Calculations on the reaction Ru(acac)3* → Ru(CH3C(O)CC(CH3)O)(acac)2* + H* on Al-terminated RuAl(100) precovered with 14.9 Al per nm² (1.61 nm² cell, acac: acetylacetonate) with RPBE//rev-vdW-DF2 (remark: the barrier may be far too high, as the path may not begin at the reactant's lowest pose; the layer is metastable; the barrier may be too low, as DFT didn't follow the whole path; it binds differently on the clean surface) yield a transition-state energy relative to that on the clean surface, both referenced to the gas phase of -1.43 eV.
With r²SCAN+rVV10//rev-vdW-DF2, we obtain for the reaction Si2H6* + Br* → SiH3SiH2* + HBr* on Si-terminated tetragonal MoSi2(112) precovered with 6.5 Br per nm² (1.24 nm² cell) (remark: the same calculation in rev-vdW-DF2 missed its lab check on clean surfaces' barriers; the layer has a lower arrangement that the search missed; the barrier may be too high, as the path starts above the reactants' lowest state; the surface itself rearranges; the layer rearranges into a higher form than its reference, and a lower one may exist) a transition-state energy relative to that on the clean surface, both referenced to the gas phase of 1.37 eV.
Calculations on the reaction Si2Cl6* → SiCl2SiCl3* + Cl* on Si-terminated C54-TiSi2(111) precovered with 5.1 I per nm² (1.36 nm² cell) with rev-vdW-DF2 (remark: this method missed its lab check on clean surfaces' barriers; the layer rearranges into a higher form than its reference, and a lower one may exist; only an estimate, as no saddle converged; it binds differently on the clean surface) yield a transition-state energy relative to that on the clean surface, both referenced to the gas phase of 1.92 eV.
With r²SCAN+rVV10//rev-vdW-DF2, we obtain for the reaction SiH3CH3* → CH3* + SiH3* on Ni/Si-terminated NiSi(111) precovered with 1.9 (EtCp) per nm² (1.54 nm² cell) (remark: the same calculation in rev-vdW-DF2 missed its lab check on clean surfaces' barriers; the clean surface was searched harder than the layer; only an estimate, as no saddle converged; it binds differently on the clean surface; the clean surface's cell may differ in width) a transition-state energy relative to that on the clean surface, both referenced to the gas phase of -0.46 eV.
With RPBE//rev-vdW-DF2, we obtain for the elementary step SiH₃Cl* → SiH₂Cl* + H* on the Cl-precovered (8.8 per nm²) Si-terminated RhSi(011) surface of MnP type, axes b < a < c (1.58 nm² cell) (remark: it binds differently on the clean surface) a transition-state energy relative to that on the clean surface, both referenced to the gas phase of 1.50 eV.
Calculations on SiH₂Cl₂* → SiH₂Cl* + Cl* on Co/Si-terminated CoSi(100) with 2.6 acac per nm² (1.56 nm² cell, acac: acetylacetonate) with r²SCAN+rVV10//rev-vdW-DF2 (remark: the same calculation in rev-vdW-DF2 missed its lab check on clean surfaces' barriers; the barrier may be too low, as DFT didn't follow the whole path; the slab's lower magnetic state isn't used; it binds differently on the clean surface; the clean surface's cell may differ in width) yield a transition-state energy relative to that on the clean surface, both referenced to the gas phase of 1.67 eV.
With r²SCAN+rVV10//rev-vdW-DF2, we obtain for the reaction RuOF4* + Al* → RuOF3* + AlF* on Ru(0001) precovered with 13.8 Al per nm² (1.02 nm² cell) (remark: the same calculation in rev-vdW-DF2 missed its lab check on clean surfaces' barriers; the barrier may be too high, as the path starts above the reactants' lowest state; the barrier may be too low, as DFT didn't follow the whole path; the clean surface was searched harder than the layer) a transition-state energy relative to that on the clean surface, both referenced to the gas phase of -0.50 eV.
With RPBE//rev-vdW-DF2, we obtain for the surface reaction Si₂H₆* + F* ⟶ SiH₃SiH₂* + HF* over Si-terminated Mo₃Si(110) with 14.8 nm⁻² of preadsorbed F (1.35 nm² cell) (remark: the layer has a lower arrangement that the search missed; the barrier may be too high, as the path starts above the reactants' lowest state; the surface itself rearranges; the layer rearranges into a higher form than its reference, and a lower one may exist; may include a further rebuilding of the surface; the clean surface was searched harder than the layer; it binds differently on the clean surface) a transition-state energy relative to that on the clean surface, both referenced to the gas phase of 3.24 eV.
With r²SCAN+rVV10//rev-vdW-DF2, we obtain for the reaction Nb(CH3)3Cl2* → Nb(CH3)2Cl2* + CH3* on Si-terminated NbSi2(10-12) precovered with 7.8 Cl per nm² (1.53 nm² cell) (remark: the same calculation in rev-vdW-DF2 missed its lab check on clean surfaces' barriers; the layer has a lower arrangement that the search missed; the surface itself rearranges; DFT didn't follow the whole path; it binds differently on the clean surface) a transition-state energy relative to that on the clean surface, both referenced to the gas phase of 1.61 eV.
With RPBE//rev-vdW-DF2, we obtain for the reaction NiCp(NO)* → Ni(cyclo[CCHCHCHCH])(NO)* + H* on Ni-terminated δ-Ni2Si(100) (axes b < a < c) precovered with 15.3 Si per nm² (1.05 nm² cell) (remark: a lower path, on which other bonds change too, may exist; it binds differently on the clean surface) a transition-state energy relative to that on the clean surface, both referenced to the gas phase of 1.63 eV.
Calculations on the reaction AlH(CH3)2* → AlH(CH3)* + CH3* on Al-terminated Al3Ti(110) precovered with 3.6 N(CH3)2 per nm² (1.4 nm² cell) with optB88-vdW//rev-vdW-DF2 (remark: the same calculation in rev-vdW-DF2 missed its lab check on clean surfaces' barriers; the saddle has no imaginary mode on a rigid slab; the layer rearranges into a higher form than its reference, and a lower one may exist; it binds differently on the clean surface; the clean surface's value is doubtful) yield a transition-state energy relative to that on the clean surface, both referenced to the gas phase of 0.33 eV.
With optB88-vdW//rev-vdW-DF2, we obtain for the reaction Mo(C6H6)2* → Mo(cyclo[CCHCHCHCHCH])(C6H6)* + H* on Mo(321) precovered with 10.8 H per nm² (1.67 nm² cell) (remark: the same calculation in rev-vdW-DF2 missed its lab check on clean surfaces' barriers; the clean surface was searched harder than the layer; it binds differently on the clean surface) a transition-state energy relative to that on the clean surface, both referenced to the gas phase of 2.38 eV.
Calculations on the reaction CoCp(CO)2* → Co(cyclo[CCHCHCHCH])(CO)2* + H* on Si-terminated CoSi2(111) precovered with 8.1 Cl per nm² (1.49 nm² cell) with optB88-vdW//rev-vdW-DF2 (remark: the same calculation in rev-vdW-DF2 missed its lab check on clean surfaces' barriers; the surface itself rearranges; the layer rearranges into a higher form than its reference, and a lower one may exist; it binds differently on the clean surface) yield a transition-state energy relative to that on the clean surface, both referenced to the gas phase of 2.22 eV.
With r²SCAN+rVV10//rev-vdW-DF2, we obtain for RhCl(CO)₂(ad) → Rh(CO)₂(ad) + Cl(ad) on Al/Rh-terminated RhAl(110) precovered with 11.9 × 10¹⁴ H atoms/cm² (1.01 nm² cell) (remark: the same calculation in rev-vdW-DF2 missed its lab check on clean surfaces' barriers; the barrier may be too high, as the path starts above the reactants' lowest state; the saddle has no imaginary mode on a rigid slab; the clean surface's value is doubtful) a transition-state energy relative to that on the clean surface, both referenced to the gas phase of 1.07 eV.
With RPBE//rev-vdW-DF2, we obtain for the reaction Si2Cl6* → 2 SiCl3* on Si-terminated PtSi(011) (axes b < a < c) precovered with 17.7 Pt per nm² (1.58 nm² cell) (remark: a lower path, on which other bonds change too, may exist; only an estimate, as no saddle converged; it binds differently on the clean surface; the clean surface's value is doubtful) a transition-state energy relative to that on the clean surface, both referenced to the gas phase of 0.25 eV.
With r²SCAN+rVV10//rev-vdW-DF2, we obtain for O₂* → 2 O* on Cp-precovered Ir(111) (1.2 Cp/nm²) (1.61 nm² cell) (remark: the same calculation in rev-vdW-DF2 missed its lab check on clean surfaces' barriers; the clean surface's cell may differ in width) a transition-state energy relative to that on the clean surface, both referenced to the gas phase of -0.05 eV.
Calculations on Rh(acac)(CO)₂* → Rh(acac)(CO)* + CO* on Rh(211) (B precoverage 11.2 nm⁻²) (1.78 nm² cell, acac: acetylacetonate) with rev-vdW-DF2 (remark: this method missed its lab check on clean surfaces' barriers; the surface itself rearranges; it binds differently on the clean surface) yield a transition-state energy relative to that on the clean surface, both referenced to the gas phase of 0.81 eV.
With RPBE//rev-vdW-DF2, we obtain for H transfer to the surface (SiH₂Cl₂* → SiHCl₂* + H*) on the Si-terminated TaSi₂(101̄2) slab with a preadsorbed Cl layer of 9.2 atoms nm⁻² (1.53 nm² cell) (remark: the layer has a lower arrangement that the search missed; the barrier may be too high, as the path starts above the reactants' lowest state; the surface itself rearranges; counts from the reactant's rearranged layer; the top may be too high, as its layer is in a higher form than the reactant's; may include a further rebuilding of the surface; the layer is metastable; it binds differently on the clean surface) a transition-state energy relative to that on the clean surface, both referenced to the gas phase of 3.40 eV.
Calculations on the reaction WF₆* → WF₅* + F* on Si-terminated tetragonal WSi₂(112) precovered with 3.2 N(CH₃)₂ per nm² (1.24 nm² cell) with rev-vdW-DF2 (remark: this method missed its lab check on clean surfaces' barriers; the clean surface's value is doubtful; it binds differently on the clean surface) yield a transition-state energy relative to that on the clean surface, both referenced to the gas phase of 0.18 eV.
Calculations on the reaction AlH(CH3)2* → AlH(CH3)* + CH3* on Al-terminated γ-TiAl(110) precovered with 10.2 CH3 per nm² (1.37 nm² cell) with RPBE//rev-vdW-DF2 (remark: the layer has a lower arrangement that the search missed; the surface itself rearranges; the layer rearranges into a higher form than its reference, and a lower one may exist; may include a further rebuilding of the surface; it binds differently on the clean surface; the clean surface's value is doubtful) yield a transition-state energy relative to that on the clean surface, both referenced to the gas phase of 4.43 eV.